Simulation summary

Compound; Space group; System; Theory; Remark; Result
In2BiSb; No. 11; -; MS-PBEl; doubtful; density of electronic states g(E) within roughly 0.2 eV on either side of the Fermi level 0.295 states/eV per atom
V4Mn3; No. 166; -; MACE-MPA-0 (machine-learned potential); without LO-TO splitting; highest Γ-point phonon frequency 266 cm⁻¹
HgMnTe2; No. 156; -; HSE06; not the ground state; magnetization M 1.25 Bohr magnetons per atom
In2AlN2As; No. 156; (0001) in-plane biaxial strain of -1%; PBEsol; -; ⟨σ∥⟩ (tension positive) -1.847 GPa
LiAgIn2Se4; No. 82; -; AM05; -; mh* (harmonic average over directions) 0.415 mₑ
Sr3Sc2HfO9; No. 164; -; MACE-MPA-0 (machine-learned potential); -; lowest zone-centre optic mode frequency (negative when imaginary) -125.0 cm⁻¹
La5As4Bi; No. 139; -; v2-sregTM; -; "optical reflectivity at a wavelength of 589 nm 33.83 %; refractive index at a wavelength of 589 nm 3.105; imaginary part of the refractive index at 589 nm 1.385; refractive index at a wavelength of 193 nm 1.427; imaginary part of the refractive index at 193 nm 2.100"
Sr3Bi2S6; No. 166; with the lattice vectors of Sr3Bi2Se6; r2SCAN+rVV10; doubtful: a control may not isolate what it is meant to, or may not be quite as described; calculated minimum vertical band gap 1.778 eV